Calculated properties

Compound  Symmetry  System  Functional  Remark  Result
rhombohedral lanthanum aluminium oxide  R-3c, #167  N_O–V_La, in its lowest form at each charge  HSE06  rough, as the host's stress is far from linear; not checked against measurements  ΔV_rel (q = +1, E_F = E_V) 3.1 Å³; relaxation volume ΔV_rel of the +1 charge state, Fermi energy at the conduction band edge 1.6 Å³
Pd2Si  P-62m  B migration by the interstitial mechanism, at the highest saddle for diffusion in three dimensions, B next to 4 Pd and 2 Si, host Si displaced off the lattice sites  r2SCAN  rough, from a coarse k-mesh  relaxation volume ΔV_rel 13.5 Å³
beta-trisilicon tetranitride  -  C_Si–Hf_Si, in its lowest form at each charge  HSE06  not checked against measurements  relaxation volume in charge state 0 4.9 Å³; slope of the defect formation energy versus biaxial strain in the (001) plane (tensile positive) for charge state 0 -254 meV/%; strain derivative of the defect formation energy for uniaxial stress along [100] (tensile strain positive), charge state 0, minimum over defect orientations -242 meV/%; maximum ∂E_form/∂ε over orientations, uniaxial tension along [100] with lateral relaxation, charge state 0 38 meV/%
Ag  Fm-3m  Ga on Ag's site next to a vacancy of Ag, in the lowest form on its migration path  r2SCAN  the same calculation in PBEsol missed its lab check  relaxation volume ΔV_rel -7.2 Å³
zinc-blende cadmium(II) telluride  -  P_Te–V_Te, in the lowest form on its migration path  PBEsol  not checked against measurements  ΔV_rel (q = +1, E_F = E_V) 9.7 Å³; relaxation volume ΔV_rel of the +1 charge state, Fermi energy at the conduction band edge 21.0 Å³
monoclinic hafnium(IV) oxide  P21/c, #14  Nb_Hf–H_i, in its lowest form at each charge  DD-r²SCAN  not checked against measurements  ΔV_rel (q = +1, E_F = E_V) -1.8 Å³; relaxation volume ΔV_rel of the +1 charge state, Fermi energy at the conduction band edge -0.6 Å³
sinoite (disilicon dinitride oxide)  -  V_Si, in its lowest form at each charge  r2SCAN  not checked against measurements  relaxation volume in charge state 0 -10.8 Å³; slope of the defect formation energy versus biaxial strain in the (001) plane (tensile positive) for charge state 0 336 meV/%; strain derivative of the defect formation energy under uniaxial tension along [100], charge state 0 6 meV/%
4H-SiC  P63mc  Ti on Si's site next to a vacancy of C, in its lowest form at each charge  HSE06  the spin is unsure; not checked against measurements  relaxation volume in charge state 0 0.3 Å³; slope of the defect formation energy versus biaxial strain in the (001) plane (tensile positive) for charge state 0 73 meV/%; strain derivative of the defect formation energy for uniaxial stress along [100] (tensile strain positive), charge state 0, minimum over defect orientations -6 meV/%; maximum ∂E_form/∂ε over orientations, uniaxial tension along [100] with lateral relaxation, charge state 0 99 meV/%
diamond cubic Si  Fd-3m  Au on Si's site next to Sb on Si's site, in its lowest form at each charge  HSE06  the spin is unsure  ΔV_rel (q = +1, E_F = E_V) 14.8 Å³; relaxation volume ΔV_rel of the +1 charge state, Fermi energy at the conduction band edge 12.0 Å³; lowest (most negative or least positive) strain derivative of the formation energy among defect orientations, (001) biaxial tension, charge state +1, Fermi level at the valence band maximum -152 meV/%; (dE_f/dε_∥)_max over orientations, (001) biaxial strain, tension positive, q = +1, E_F = E_VBM -38 meV/%; dE_f/dε for uniaxial stress ∥ [110] (ε > 0 in tension, q = +1, E_F = E_VBM, min. over orientations) -98 meV/%; max. dE_f/dε over orientations (uniaxial stress ∥ [110], tensile ε > 0, q = +1, E_F = E_VBM) 44 meV/%
rock-salt magnesium monoxide  -  Al_Mg–B_Mg, in its lowest form at each charge  DD-r²SCAN  not checked against measurements  ΔV_rel (q = +1, E_F = E_V) -2.5 Å³; relaxation volume ΔV_rel of the +1 charge state, Fermi energy at the conduction band edge 7.9 Å³
zinc-blende aluminium arsenide  F-43m, #216  Cu_Al, in its lowest form at each charge  r2SCAN  not checked against measurements  ΔV_rel (q = -2, E_F = E_V) -2.3 Å³; relaxation volume ΔV_rel of the -2 charge state, Fermi energy at the conduction band edge 4.0 Å³; linear strain dependence of the formation energy under in-plane biaxial tension on (001), defect charge -2, Fermi level pinned at the valence band edge 11 meV/%; strain sensitivity of the charged-state formation energy at the VBM, q = -2, uniaxial tensile stress along [110], signed per unit tensile strain 6 meV/%
α-quartz silicon(IV) oxide  -  Sn_Si–Li_i, in its lowest form at each charge  DD-r²SCAN  not checked against measurements  ΔV_rel (q = +1, E_F = E_V) 16.6 Å³; relaxation volume ΔV_rel of the +1 charge state, Fermi energy at the conduction band edge 37.3 Å³; linear strain dependence of the formation energy under in-plane biaxial tension on (001), defect charge +1, Fermi level pinned at the valence band edge -88 meV/%; dE_f/dε for uniaxial stress ∥ [100] (ε > 0 in tension, q = +1, E_F = E_VBM, min. over orientations) -63 meV/%; max. dE_f/dε over orientations (uniaxial stress ∥ [100], tensile ε > 0, q = +1, E_F = E_VBM) 13 meV/%
rock-salt tantalum(IV) carbide  -  Nb_Ta  RPBE  not checked against measurements  relaxation volume ΔV_rel 0.2 Å³; formation energy sensitivity to equibiaxial tensile strain in the (001) plane, ∂E_form/∂ε -5 meV/%; formation energy change per unit tensile strain under [100] uniaxial stress -2 meV/%
bixbyite scandium sesquioxide  -  Zr_Sc–V_Sc, in the lowest form on its migration path  PBEsol  a rival form or path lies close; not checked against measurements  ΔV_rel (q = -2, E_F = E_V) 8.6 Å³; relaxation volume ΔV_rel of the -2 charge state, Fermi energy at the conduction band edge 6.7 Å³
zinc-blende gallium monophosphide  -  Pt_Ga, in its lowest form at each charge  r2SCAN  the spin is unsure; not checked against measurements  relaxation volume in charge state 0 -1.3 Å³; slope of the defect formation energy versus biaxial strain in the (001) plane (tensile positive) for charge state 0 8 meV/%; strain derivative of the defect formation energy under uniaxial tension along [110], charge state 0 4 meV/%
C  Fd-3m  In on C's site next to a vacancy of C, in the lowest form on its migration path  PBEsol  depends on the cell's size; the same calculation in r2SCAN missed its lab check  ΔV_rel (q = -2, E_F = E_V) 10.8 Å³; relaxation volume ΔV_rel of the -2 charge state, Fermi energy at the conduction band edge 9.2 Å³